Formula  Space group  Functional  Formation energy from the elements [eV atom⁻¹]
tetragonal Hf4PdGa  I422  AM05  -0.44
monoclinic Cd4As3P5  P2  LDA  -0.06
orthorhombic HgZn3S2Se2  Cmm2  r²SCAN-L  -0.67
orthorhombic CoBiSe  Pmn21  LDA  -0.17